DFT results

Calculations on SnIn3Y2 (space group Pmm2) with DFT (r2SCAN) yield a states at the Fermi level per eV per atom of its element (Y 4d) of 0.50, a states at the Fermi level per eV per atom of its element (In 5s) of 0.054, a states at the Fermi level per eV per atom of its element (In 5p) of 0.17, a states at the Fermi level per eV per atom of its element (Sn 5s) of 0.068 and a states at the Fermi level per eV per atom of its element (Sn 5p) of 0.23.
Calculations on Ir3TiMg2 (space group Cmmm) with DFT (r2SCAN) yield a states at the Fermi level per eV per atom of its element (Ti 3d) of 0.27 and a states at the Fermi level per eV per atom of its element (Ir 5d) of 0.21.
Calculations on Ba2ZnSn7 (space group P-4m2) with DFT (r2SCAN) yield a states at the Fermi level per eV per atom of its element (Ba 5d) of 0.33, a states at the Fermi level per eV per atom of its element (Zn 3d) of 0.004, a states at the Fermi level per eV per atom of its element (Sn 5s) of 0.079 and a states at the Fermi level per eV per atom of its element (Sn 5p) of 0.30.
Calculations on FeIr2Ge4 (space group C2/m) with DFT (r2SCAN) yield a states at the Fermi level per eV per atom of its element (Fe 3d) of 0.46, a states at the Fermi level per eV per atom of its element (Ir 5d) of 0.27, a states at the Fermi level per eV per atom of its element (Ge 4s) of 0.026 and a states at the Fermi level per eV per atom of its element (Ge 4p) of 0.23.
Calculations on Ag5SrSe4 (space group Immm) with DFT (r2SCAN) yield a states at the Fermi level per eV per atom of its element (Ag 4d) of 0.23, a states at the Fermi level per eV per atom of its element (Sr 4d) of 0.14 and a states at the Fermi level per eV per atom of its element (Se 4p) of 0.84.
With DFT (r2SCAN), we obtain for IrNiZrSc (space group F-43m) a states at the Fermi level per eV per atom of its element (Sc 3d) of 0.44, a states at the Fermi level per eV per atom of its element (Zr 4d) of 0.77, a states at the Fermi level per eV per atom of its element (Ni 3d) of 0.72 and a states at the Fermi level per eV per atom of its element (Ir 5d) of 0.40.
With r²SCAN+rVV10, we obtain for Ag2K3Cl7 (space group I4/mmm) a states at the Fermi level per eV per atom of its element (Ag 4d) of 0.36 and a states at the Fermi level per eV per atom of its element (Cl 3p) of 0.18.
Calculations on Co3Mn3S8 (space group R-3m) with DFT (r2SCAN) yield a states at the Fermi level per eV per atom of its element (Co 3d) of 0.31, a states at the Fermi level per eV per atom of its element (Mn 3d) of 0.39 and a states at the Fermi level per eV per atom of its element (S 3p) of 0.22.
Calculations on PtZr3 (space group Pm-3n) with DFT (r2SCAN) yield a states at the Fermi level per eV per atom of its element (Zr 4d) of 1.28 and a states at the Fermi level per eV per atom of its element (Pt 5d) of 0.25.
With DFT (r2SCAN), we obtain for Ir2Ni2Cr (space group Immm) a states at the Fermi level per eV per atom of its element (Cr 3d) of 0.78, a states at the Fermi level per eV per atom of its element (Ni 3d) of 1.35 and a states at the Fermi level per eV per atom of its element (Ir 5d) of 1.01.
Calculations on Ga4Rh2LaCa (space group Amm2) with DFT (r2SCAN) yield a states at the Fermi level per eV per atom of its element (Ca 3d) of 0.25, a states at the Fermi level per eV per atom of its element (La 5d) of 0.53, a states at the Fermi level per eV per atom of its element (La 4f) of 0.072, a states at the Fermi level per eV per atom of its element (Rh 4d) of 0.39, a states at the Fermi level per eV per atom of its element (Ga 4s) of 0.057 and a states at the Fermi level per eV per atom of its element (Ga 4p) of 0.36.
With DFT (r2SCAN), we obtain for InRuCe (space group C2/m) a states at the Fermi level per eV per atom of its element (Ce 5d) of 0.41, a states at the Fermi level per eV per atom of its element (Ce 4f) of 0.77, a states at the Fermi level per eV per atom of its element (Ru 4d) of 0.30, a states at the Fermi level per eV per atom of its element (In 5s) of 0.038 and a states at the Fermi level per eV per atom of its element (In 5p) of 0.35.
With DFT (r2SCAN), we obtain for IrRu5Zr6 (space group Immm) a states at the Fermi level per eV per atom of its element (Zr 4d) of 0.30, a states at the Fermi level per eV per atom of its element (Ru 4d) of 0.41 and a states at the Fermi level per eV per atom of its element (Ir 5d) of 0.51.
Calculations on CuCoHf2Ge2 (space group P3m1) with DFT (r2SCAN) yield a states at the Fermi level per eV per atom of its element (Hf 5d) of 0.14, a states at the Fermi level per eV per atom of its element (Co 3d) of 0.27, a states at the Fermi level per eV per atom of its element (Cu 3d) of 0.019, a states at the Fermi level per eV per atom of its element (Ge 4s) of 0.003 and a states at the Fermi level per eV per atom of its element (Ge 4p) of 0.035.
Calculations on SnLaSr2Se5 (space group Cmc21) with r²SCAN+rVV10 yield a states at the Fermi level per eV per atom of its element (Sr 4d) of 0.042, a states at the Fermi level per eV per atom of its element (La 5d) of 0.097, a states at the Fermi level per eV per atom of its element (La 4f) of 0.017, a states at the Fermi level per eV per atom of its element (Sn 5s) of 0.64, a states at the Fermi level per eV per atom of its element (Sn 5p) of 0.085 and a states at the Fermi level per eV per atom of its element (Se 4p) of 0.21.
With DFT (r2SCAN), we obtain for Ti5C4O (space group R-3m) a states at the Fermi level per eV per atom of its element (Ti 3d) of 0.62, a states at the Fermi level per eV per atom of its element (C 2p) of 0.23 and a states at the Fermi level per eV per atom of its element (O 2p) of 0.12.